Calculated properties

At the r2SCAN, harmonic level, RbZr2N3 (rubidium zirconium nitride) (#164) shows a softest optical mode frequency at the Γ point (r2SCAN, negative for an unstable mode) of 70 cm-1, a highest q = 0 phonon frequency from the analytic part of the r2SCAN dynamical matrix of 619 cm-1, a softest cell-doubling zone-boundary phonon in r2SCAN (imaginary frequencies given as negative) of 40 cm-1, a max. imag. phonon freq. (r2SCAN, listed as negative, 0 if none) of 0 cm-1, a maximum phonon wavenumber at the r2SCAN level of 657 cm-1 and an average phonon frequency ⟨ω⟩ calculated with r2SCAN of 321 cm-1.

At the r2SCAN, harmonic level, NbSi (niobium silicide) (#63) shows a softest optical mode frequency at the Γ point (r2SCAN, negative for an unstable mode) of 189 cm-1, a highest q = 0 phonon frequency from the analytic part of the r2SCAN dynamical matrix of 462 cm-1, a softest cell-doubling zone-boundary phonon in r2SCAN (imaginary frequencies given as negative) of 61 cm-1, a max. imag. phonon freq. (r2SCAN, listed as negative, 0 if none) of 0 cm-1, a maximum phonon wavenumber at the r2SCAN level of 480 cm-1 and an average phonon frequency ⟨ω⟩ calculated with r2SCAN of 264 cm-1.

According to r2SCAN+rVV10, harmonic, Ir8As8Te3Se5 (R3) has a softest optical mode frequency at the Γ point (r2SCAN, negative for an unstable mode) of 112 cm-1, a highest q = 0 phonon frequency from the analytic part of the r2SCAN dynamical matrix of 281 cm-1, a softest cell-doubling zone-boundary phonon in r2SCAN (imaginary frequencies given as negative) of 73 cm-1, a max. imag. phonon freq. (r2SCAN, listed as negative, 0 if none) of 0 cm-1, a maximum phonon wavenumber at the r2SCAN level of 282 cm-1 and an average phonon frequency ⟨ω⟩ calculated with r2SCAN of 193 cm-1.

At the r2SCAN, harmonic level, Ba2ZrTaO6 (barium zirconium tantalum oxide) (#225) shows a softest optical mode frequency at the Γ point (r2SCAN, negative for an unstable mode) of 111 cm-1, a highest q = 0 phonon frequency from the analytic part of the r2SCAN dynamical matrix of 752 cm-1, a softest cell-doubling zone-boundary phonon in r2SCAN (imaginary frequencies given as negative) of 87 cm-1, a max. imag. phonon freq. (r2SCAN, listed as negative, 0 if none) of 0 cm-1, a maximum phonon wavenumber at the r2SCAN level of 752 cm-1 and an average phonon frequency ⟨ω⟩ calculated with r2SCAN of 293 cm-1.

At the r2SCAN, harmonic level, Zn3BeAl8O16 (zinc beryllium aluminum oxide) (#122) shows a softest optical mode frequency at the Γ point (r2SCAN, negative for an unstable mode) of 156 cm-1, a highest q = 0 phonon frequency from the analytic part of the r2SCAN dynamical matrix of 811 cm-1, a softest cell-doubling zone-boundary phonon in r2SCAN (imaginary frequencies given as negative) of 104 cm-1, a max. imag. phonon freq. (r2SCAN, listed as negative, 0 if none) of 0 cm-1, a maximum phonon wavenumber at the r2SCAN level of 858 cm-1 and an average phonon frequency ⟨ω⟩ calculated with r2SCAN of 468 cm-1.

According to r2SCAN+D4, harmonic, Sb2SeS2 (#166) has a softest optical mode frequency at the Γ point (r2SCAN, negative for an unstable mode) of 53 cm-1, a highest q = 0 phonon frequency from the analytic part of the r2SCAN dynamical matrix of 281 cm-1, a softest cell-doubling zone-boundary phonon in r2SCAN (imaginary frequencies given as negative) of -48 cm-1, a max. imag. phonon freq. (r2SCAN, listed as negative, 0 if none) of -48 cm-1 and a maximum phonon wavenumber at the r2SCAN level of 281 cm-1.

According to r2SCAN+rVV10, harmonic, Cu2NS4 (#12) has a softest optical mode frequency at the Γ point (r2SCAN, negative for an unstable mode) of 13 cm-1, a highest q = 0 phonon frequency from the analytic part of the r2SCAN dynamical matrix of 2282 cm-1, a softest cell-doubling zone-boundary phonon in r2SCAN (imaginary frequencies given as negative) of 3 cm-1, a max. imag. phonon freq. (r2SCAN, listed as negative, 0 if none) of 0 cm-1, a maximum phonon wavenumber at the r2SCAN level of 2282 cm-1 and an average phonon frequency ⟨ω⟩ calculated with r2SCAN of 259 cm-1.

According to r2SCAN+D4, harmonic, thorium ditelluride (#164) has a softest optical mode frequency at the Γ point (r2SCAN, negative for an unstable mode) of 98 cm-1, a highest q = 0 phonon frequency from the analytic part of the r2SCAN dynamical matrix of 148 cm-1, a softest cell-doubling zone-boundary phonon in r2SCAN (imaginary frequencies given as negative) of 14 cm-1, a max. imag. phonon freq. (r2SCAN, listed as negative, 0 if none) of 0 cm-1, a maximum phonon wavenumber at the r2SCAN level of 158 cm-1 and an average phonon frequency ⟨ω⟩ calculated with r2SCAN of 93 cm-1.

According to r2SCAN, harmonic, KIn3Ta3WO12 (#166) has a softest optical mode frequency at the Γ point (r2SCAN, negative for an unstable mode) of -37 cm-1, a highest q = 0 phonon frequency from the analytic part of the r2SCAN dynamical matrix of 883 cm-1, a softest cell-doubling zone-boundary phonon in r2SCAN (imaginary frequencies given as negative) of 9 cm-1, a max. imag. phonon freq. (r2SCAN, listed as negative, 0 if none) of -37 cm-1 and a maximum phonon wavenumber at the r2SCAN level of 883 cm-1.

At the r2SCAN, harmonic level, intermetallic CsPt2Sn (#194) shows a softest optical mode frequency at the Γ point (r2SCAN, negative for an unstable mode) of 14 cm-1, a highest q = 0 phonon frequency from the analytic part of the r2SCAN dynamical matrix of 191 cm-1, a softest cell-doubling zone-boundary phonon in r2SCAN (imaginary frequencies given as negative) of 9 cm-1, a max. imag. phonon freq. (r2SCAN, listed as negative, 0 if none) of 0 cm-1, a maximum phonon wavenumber at the r2SCAN level of 209 cm-1 and an average phonon frequency ⟨ω⟩ calculated with r2SCAN of 89 cm-1.

At the r2SCAN, harmonic level, CsCl-type IrGa shows a softest optical mode frequency at the Γ point (r2SCAN, negative for an unstable mode) of 176 cm-1, a highest q = 0 phonon frequency from the analytic part of the r2SCAN dynamical matrix of 176 cm-1, a softest cell-doubling zone-boundary phonon in r2SCAN (imaginary frequencies given as negative) of 80 cm-1, a max. imag. phonon freq. (r2SCAN, listed as negative, 0 if none) of 0 cm-1, a maximum phonon wavenumber at the r2SCAN level of 255 cm-1 and an average phonon frequency ⟨ω⟩ calculated with r2SCAN of 149 cm-1.

According to r2SCAN, harmonic, Lu6Os6Ga16Si (Fm-3m) has a softest optical mode frequency at the Γ point (r2SCAN, negative for an unstable mode) of 60 cm-1, a highest q = 0 phonon frequency from the analytic part of the r2SCAN dynamical matrix of 294 cm-1, a softest cell-doubling zone-boundary phonon in r2SCAN (imaginary frequencies given as negative) of 40 cm-1, a max. imag. phonon freq. (r2SCAN, listed as negative, 0 if none) of 0 cm-1, a maximum phonon wavenumber at the r2SCAN level of 295 cm-1 and an average phonon frequency ⟨ω⟩ calculated with r2SCAN of 148 cm-1.